Simulation summary

| crystal | system | theory | remark | Arrhenius activation energy for desorption of the gaseous product at 250 °C [eV] | 250 °C desorption rate constant of the gaseous product, as log10(k/s⁻¹) |
|---|---|---|---|---|---|
| OH-terminated amorphous SiO₂ (4.1 OH nm⁻²) | reaction O-H* + RuCp2 → O-Ru(C5H5)* + CpH (RuCp2 = bis(cyclopentadienyl)ruthenium) at a full inhibitor layer of bis(dimethylamino)dimethylsilane (bound by SiMe2(NMe2)2 + H* → SiC4H12N* + C2H7N; 2.1 per nm²), 1.45 nm² surface unit cell, gas-phase pressure of 10 Pa | transition-state theory on rev-vdW-DF2//r2SCAN+rVV10 | not checked against measurements; one patch of a glass that a learned potential made; the separated products may be too high; the slab has a lower form; with estimated vibrations | 0.99 | 8.4 |
| β-Si₃N₄(0001) with mixed OH/NH termination (6.0 and 6.0 groups per nm², respectively) | reaction O-H* + HfCp2Cl2 → O-Hf(C5H5)2Cl* + HCl (HfCp2Cl2 = dichlorobis(cyclopentadienyl)hafnium), 1.50 nm² surface unit cell, gas-phase pressure of 10 Pa | transition-state theory on ωB97M-V//r2SCAN+rVV10 | not checked against measurements; the slab has a lower form | 0.25 | 12.7 |